Sn5Ge7 (space group P3, No. 143), Al at the Sn position (next to 1 Ge and 3 Sn), on 1 of 15 sublattice sites; HSE06; substitution energy: 0.22 eV
KLa2TaO6 (space group C2/m, No. 12), Cl at the O position (site 1 of 4), on 1 of 24 sublattice sites; r2SCAN; substitution energy: 4.16 eV
Ti2Sn3S6Se4 (space group P-1, No. 2), Cl at the S position (next to 1 Ti), on 1 of 12 sublattice sites; r²SCAN+rVV10 (remark: doubtful: it includes the strain energy of another functional's geometry); substitution energy: -1.19 eV
BaI2O6 (space group C2/c, No. 15), La at the Ba position, on 1 of 4 sublattice sites; PBEsol; substitution energy: -0.17 eV